DFT results

LAK + Landauer transport run on substitutional S on Al sites at the Σ5 (310)[001] STGB in L1₂ Al3Sc, 0.95 solute atoms per nm² (remark: the same calculation in r2SCAN missed its lab check on pure metals' clean boundaries; may not be converged) finished: specific resistance added to the clean boundary's = 0.33 fΩ m², specific resistance = 2.14 fΩ m², mean electron reflection probability = 55.3 %, Landauer conductance per area = 0.2580 ×10¹⁵ S/m²